Computed values

formula & space group & case & theory & formation energy [eV per atom] \\
\hline
In2Ga3Al3As8 & P3m1 & P3m1 order with 20% unlike pairs & HSE & -0.5 \\
AlHg2Cu5 & I4/mmm, No. 139 & - & HSE & 0.0 \\
In5P2Bi2Sb & C2, No. 5 & - & GGA-PBEsol & 0.0 \\
ordered Mg1.5Zn0.5Cu & Cmmm, No. 65 & - & PET-OMAD-S (machine-learned potential) & -0.1 \\
Zn5Au & P2_1/m, No. 11 & - & PET-OMat-S (machine-learned potential) & -0.1 \\
Pb4CaTe2Se3 & Cm, No. 8 & - & r²SCAN & -0.9 \\
TaInAgLiTe4 & P222, No. 16 & - & PET-OMAD-S (machine-learned potential) & -0.2 \\
CdCaBaSb2 & Cmc2_1, No. 36 & - & GGA-PBEsol & -0.9 \\